compound & case & functional & remark & shortest bond from adsorbate H to surface Mo [Å] & H-H bond length within the adsorbate [Å] \\
\hline
H2 adsorbed on Mo(110) precovered with 10.7 H per nm² & 1.12 nm² cell & rev-vdW-DF2 & it may split as it lands & 1.92 & 0.85 \\